Calculated properties

CrSe (chromium(II) selenide) in P6_3/mmc, no. 194 / MACE-MPA-0 (machine-learned potential) / maximum zone-centre phonon frequency ω_max of the modelled cell 182.4 cm-1
rubidium zinc arsenide RbZnAs in P4/nmm, no. 129 / HSE06 / calculated band gap Eg 0.63 eV
SrGeCl6 in Fm-3m / r2SCAN / static k value 8.0
CoNiO2Te2 in P4mm, no. 99 / TASK / net spin moment 0.54 μ_B/atom